Computed values

| compound | symmetry | theory | remark | magnetic moment [μB per atom] |
|---|---|---|---|---|
| GdScCu$_{4}$ | Pmma | DFT (PBE) | - | 0.0 |
| TiBe$_{2}$Zn | R-3m | DFT (PBEsol) | - | 0.1 |
| KCdSb | P6$_{3}$/mmc | DFT (PBE) | - | 0.0 |
| La$_{5}$Ru$_{2}$Sn | I4/mcm | DFT (PBE) | - | 0.0 |
| Cu$_{2}$V$_{2}$F$_{15}$ | P-1 | r2SCAN+U | the magnetic order is undecided | 0.1 |
| Nb$_{2}$Ni$_{2}$In | P4/mbm | r2SCAN meta-GGA | - | 0.0 |
| lithium titanosilicate | P-1 | DFT (PBEsol) | - | 0.0 |
| HfFeP | Pnma | DFT (PBE) | - | 0.0 |